Ho-Rh-Ga compound Ho2Rh3Ga [R-3m] by r²SCAN → volume 17.5 Å³ per atom